Si0.5Ge0.5(100) decorated with OH on each dimer's Si atom and H on its Ge atom, zigzag along the row, band of the antisymmetric Mo-O stretch of O bonded to Mo (one mode per cell) at the reacting site after the step O-H* + MoO2Cl2 → O-MoO2Cl* + HCl, lateral cell size 1.2 nm² by rev-vdW-DF2 (remark: not checked against measurements; one random arrangement of the alloy; the product may have lower forms) → infrared intensity per cell for polarization perpendicular to the surface 1.7 km/mol
V_O with added N near the a-SiO2/a-InGaZnO4 interface, 3.1 Å into the a-InGaZnO4 from interface 2 by TASK (remark: one site in one model; a metastable level in HSE06; the glass itself may hold the carrier; the same calculation in HSE06 missed its lab check) → trap energy ET − EV for the +2/+1 transition, with respect to the a-InGaZnO4 valence band 0.50 eV, trap energy ET − EV for the +1/0 transition, with respect to the a-InGaZnO4 valence band 0.45 eV
intermediate (IM) formed from RuCl2(CO)3 and SiCl2 en route to the insertion product Ru(SiCl3)Cl(CO)3 in the gas phase, on the singlet surface, new bonds made with the old ones still present by ωB97X-D3(BJ) → entropy difference ΔS vs. free reactants (298 K, 1 bar) -183.9 J/(mol K), Hirshfeld fragment charge (first reactant) -0.04 e
aqueous etch step in which acetic acid breaks the W-O bond of the WO3 model cluster WO2(OH)-OWO2OH, pathway with the entering group first bound to the metal, at 1 M etchant with 3 more explicit waters by r²SCAN-D4/SMD//B3LYP-D4 (remark: this method missed its lab check; includes the metal's uptake of water; the metal may hold too few waters; forms with a further bridge, which can be much lower, were left out) → free energy of the product complex with respect to the isolated reactants at 25 °C -24.4 kJ mol⁻¹
AlClI2* → AlClI* + I*, Al/Cu-terminated θ-CuAl2(101) by optB88-vdW//rev-vdW-DF2 (remark: this method puts whole depositions too far uphill) → surface reaction energy ΔE, each adsorbate in its own cell -0.09 eV
monolayer of MoS2, one impact of a neutral 25 eV Ne atom, incident along the normal, on a line that passes 1.44 Å from S at the top and 1.89 Å from S at the top, slab at 0 K, depths below the host's highest atom, negative above it by r²SCAN molecular dynamics (remark: one trajectory, not a mean) → projectile depth d(t = 24.5 fs) 0.27 angstrom, projectile depth d(t = 31.2 fs) 0.87 angstrom, projectile depth d(t = 49.7 fs) 2.07 angstrom, projectile depth d(t = 95 fs) 3.35 angstrom, projectile depth d(t = 144.7 fs) 5.31 angstrom, projectile depth d(t = 169.7 fs) 6.61 angstrom
a single Ag adatom at a B step (with a triangular microfacet) of Hf(0001) by PBEsol → ΔE(terrace → step foot) -0.302 eV
transition state of the gas-phase abstraction NbH3Cp2 + NH2 → NbH2Cp2 + NH3, doublet PES by ωB97X-D3(BJ) → r_Nb–H (breaking bond) 1.75 angstrom, Mayer bond order for the Nb-H bond being cleaved 0.78, N···H separation in the nascent bond 1.97 angstrom, MBO(N···H) for the bond being formed 0.14
4H-SiC, complex of beryllium on the silicon site and boron on the carbon site, 4H polytype, charge 0, spin 1/2, on the hexagonal site of Si and the quasi-cubic site of C, about Cs symmetry, nucleus: Be with 3 C at 1.77 to 1.82 Å, part of the defect, 2.44 Å from the atom with the most spin by r²SCAN on HSE06 geometries (remark: this charge is never the stable one; probably depends on the cell's size) → isotropic ⁹Be HFCC a_iso 1.68 MHz, dipolar hyperfine coupling constant T of ⁹Be (A∥ = a_iso + 2T) -0.53 MHz, quadrupole interaction constant eQV_zz/h for ⁹Be 1.99 MHz, Voronoi spin population of the atom 0.013 electrons
amorphous InGaZnO_x (In/Ga/Zn molar ratio 1/3/6), Ga atom (bonded to 4 O; 3.30 Å from the defect) at interstitial H (charge -1; as a hydroxyl; nearest metals Ga at 2.5 Å, Zn at 2.7 Å, Ga at 2.8 Å, Zn at 2.9 Å and In at 2.9 Å) by LAK on r²SCAN geometries (remark: such values missed their lab check; a learned potential made the glass; metals trap two of the electrons, and in HSE06 such forms are almost never as stable as charge +1; includes a lasting rearrangement of the glass) → quadrupole interaction constant C_Q of the ⁷¹Ga nucleus -15.8 MHz
wurtzite AlN (P63mc), interstitial N next to interstitial N, charge -1, spin 1/2, about C1 symmetry, nucleus: Al with 4 N at 1.82 to 1.90 Å, 4.18 Å from the atom with the most spin by HSE06 → aluminum-27 nuclear quadrupole coupling eQV_zz/h -5.11 MHz, quadrupolar asymmetry parameter ηQ 0.60, Voronoi spin population of the atom 0.006 electrons, spin-up minus spin-down s occupation in the atom's PAW sphere 0.001 electrons, net p-electron spin within the atom's projector augmented-wave sphere 0.003 electrons, d-orbital spin population in the atom's PAW sphere 0.002 electrons
Ca_i in Si-rich a-SiN:H with 13 at.% H, ground-state site in each structural model, averaged over models by DD-PBE0 on r²SCAN geometries (remark: not checked against measurements; the glass is a bond-switching model; a charge between them is left out, as it didn't stay on the guest) → (+2/0) charge transition level above the VBM 1.94 eV